r2SCAN+U run on geikielite (MgTiO3), (10-14) surface plane finished: ionization energy = 7.16 eV
r²SCAN run on platinum tin rhenium sulfide Pt7Sn8ReS8 (space group P1) finished: net magnetic moment = 0.00 μB/atom
r²SCAN run on intermetallic Pt4Cu3Al (space group I4/mmm), (1 1 2) surface plane finished: surface energy = 1.94 J/m2
r²SCAN run on intermetallic Ba12PtAu6 (space group Im-3) finished: formation energy = -0.52 eV/atom